Computed values

[r²SCAN] SrBiNbO5 (P21/c, no. 14): atomic volume = 17.3 Å³ per atom